HSE06 run on baddeleyite-type HfO₂, defect pair of substitutional niobium on the hafnium site and substitutional sulfur on the oxygen site, lowest formation energy configuration for each q (remark: the supercell may bias an open shell's anisotropy; its two charges lie on unlike sites or axes; not checked against measurements) finished: ε(+1/0) − E_VBM at ΔV/V = -1.5% (hydrostatic) = 3.685 eV, ε(+1/0) − E_VBM at ΔV/V = +1.5% (hydrostatic) = 3.604 eV, ε(+1/0) − E_VBM at -2% biaxial (001) strain = 3.808 eV, ε(+1/0) − E_VBM at +2% biaxial (001) strain = 3.529 eV, thermodynamic transition level ε(+1/0) relative to the valence band maximum, uniaxial stress along [100] giving -1% strain = 3.693 eV, thermodynamic transition level ε(+1/0) relative to the valence band maximum, uniaxial stress along [100] giving +1% strain = 3.583 eV
r2SCAN+rVV10 run on H-terminated Si(100)-(2×1) (one H per dimer atom), band of the antisymmetric Mo-N stretch of N bonded to C and Mo (mixed with the C-N stretch of N bonded to C and Mo; rock of CH3 bonded to C; one mode per cell) at the reacting site after the step Si-H* + Mo(NtBu)2(NMe2)2 → Si-Mo(NtBu)2(NMe2)* + HNMe2, 1.2 nm² surface cell (remark: not checked against measurements; the product may have lower forms) finished: infrared band strength per cell for out-of-plane polarisation = 0.0 km/mol
rev-vdW-DF2 with spin-orbit coupling run on a bilayer of WSSe (Se-W-S from the bottom) on WSSe (S-W-Se from the bottom) in AbA BcB stacking, under a vertical pressure of 4 GPa, sites lettered from the bottom, anions in capitals (remark: not checked against measurements) finished: vacuum-aligned VBM at Γ (upper-side vacuum) = -5.716 eV, layer-projected weight of the valence band maximum (VBM) on layer 1 from the bottom = 44 %, layer-projected weight of the valence band maximum (VBM) on layer 2 from the bottom = 56 %, conduction-band minimum (CBM) located 0.55 of the way from Γ to K, measured from the upper-surface vacuum level = -4.586 eV, contribution of layer 1 from the bottom to the conduction band minimum = 64 %, contribution of layer 2 from the bottom to the conduction band minimum = 36 %
r2SCAN run on 4H-CSi, defect pair of substitutional sulfur on the carbon site and a hydrogen interstitial, at the k site of C, total magnetic moment 0 μ_B for q = +3 and 1 μ_B for q = +2 (remark: a lower electronic state was found; it has rearranged away from the named sites; one charge is never the lowest (negative U); the pair isn't bound at some charges; one vibration describes it poorly; such barriers missed their lab check, and real ones can be far lower) finished: classical activation energy for hole capture at charge +2, from the CC diagram = 0.35 eV
r2SCAN on HSE06 geometries run on alpha-quartz SiO2 in P3221, Ga on Si's site next to interstitial Li, charge +1, spin 1/2, about C1 symmetry, nucleus: O with 1 Si at 1.61 Å, 1 Ga at 1.81 Å and 1 Li at 1.94 Å, 3.02 Å from the atom with the most spin (remark: HSE06, which gave the structure, may spread the hole too far; in a test radical the isotropic part was over 25% off the all-electron value) finished: ¹⁷O isotropic hyperfine coupling constant = -2.80 MHz, axial component of the ¹⁷O hyperfine tensor, (A∥ − A_iso)/2 = -7.09 MHz
optB88-vdW//rev-vdW-DF2 run on HfCp2(NH)Cl adsorbed on Hf/N-terminated HfN(100) (remark: the same calculation in rev-vdW-DF2 missed its lab check) finished: formation energy relative to Hf(s), CH₄(g), HCl(g), NH₃(g) and H₂(g) = 4.70 eV
PBEsol run on (101̄0) face of AlN whose topmost Al atoms each carry one NH₂ and whose topmost N atoms each carry one H, band of the twist of NH2 bonded to Al and Hf (mixed with the wag of NH2 bonded to Al and Hf; one mode per cell) at the reacting site before the step N-H* + N-Hf(NH2)3* → (N)2Hf(NH2)2* + NH3 (earlier: HfCl4 binds at N-H and loses Cl as HCl, then NH3 replaces the grafted group's Cl with NH2, releasing HCl (three times)), 0.9 nm² surface cell (remark: not checked against measurements; another conformer than in r2SCAN+rVV10) finished: infrared band strength per cell for out-of-plane polarisation = 0.4 km/mol
ωB97X-D3(BJ) run on gaseous SeH(NEt2)⁺, doublet, cation of: (diethylamido)hydridoselenium (remark: the ion is at best metastable) finished: energy of zero-point vibrations = 4.039 eV